Calculations on CHC(CH)O* dissociation into CHCO* and CH* on Ru(10-15) with rev-vdW-DF2 (remark: this method missed its lab check) yield an E_a from the adsorbed reactant of 0.91 eV.
With r²SCAN+rVV10//rev-vdW-DF2, we obtain for the reaction MoH2Cp2* → MoHCp2* + H* on Mo(110) precovered with 4.6 NH per nm² (lateral cell area: 1.75 nm²) (remark: the same calculation in rev-vdW-DF2 missed its lab check on clean surfaces' barriers) an E_a from the adsorbed reactant of 0.20 eV and an apparent activation energy relative to the gas-phase reactant of -4.00 eV.
With RPBE//rev-vdW-DF2, we obtain for CH4* → CH3* + H* over Ir(111) with a CH3 precoverage of 7.8 per nm² (lateral cell area: 1.03 nm²) (remark: the barrier may be too high, as the path starts above the reactants' lowest state) an E_a from the adsorbed reactant of 2.68 eV, a reverse activation barrier from the separately adsorbed products of 0.57 eV, an apparent activation energy relative to the gas-phase reactant of 2.72 eV and a ΔE_a,app (covered − clean), with gas-phase reference states of 1.72 eV.
With rev-vdW-DF2, we obtain for HCO* → CH* + O* on Rh(111) precovered with 7.9 O/nm² (lateral cell area: 1.01 nm²) (remark: this method missed its lab check on clean surfaces' barriers; the layer rearranges into a higher form than its reference, and a lower one may exist; the search may have missed a lower arrangement of the layer) an E_a from the adsorbed reactant of 1.87 eV, a reverse activation barrier from the separately adsorbed products of 1.28 eV and a ΔE_a,app (covered − clean), with gas-phase reference states of 1.54 eV.
With rev-vdW-DF2, we obtain for loss of one O atom from adsorbed HCHO to the surface, forming CH2* and O*, on Si-terminated TiSi2 (C54) (111) (remark: this method missed its lab check) an E_a from the adsorbed reactant of 0.60 eV and an apparent activation energy relative to the gas-phase reactant of -0.94 eV.
Calculations on CH3CCCCH3* → CH3CCCCH2* + H* on Co/Si-terminated CoSi2(110) with rev-vdW-DF2 (remark: this method missed its lab check) yield an E_a from the adsorbed reactant of 0.54 eV.
Calculations on the transfer of one hydrogen atom from adsorbed PH2 to the Mo/N-terminated β-Mo2N(001) surface to leave adsorbed PH with RPBE//rev-vdW-DF2 (remark: the saddle is mainly another motion than the bond's breaking) yield an E_a from the adsorbed reactant of 0.10 eV.
Calculations on the elementary step MoO2I2* + * → MoO2I* + I* on tetragonal MoSi2(112) with Si termination with RPBE//rev-vdW-DF2 (remark: the surface itself rearranges; the barrier may be too low, as DFT didn't follow the whole path; the top lies below the separated reactants or products) yield an E_a from the adsorbed reactant of -0.02 eV.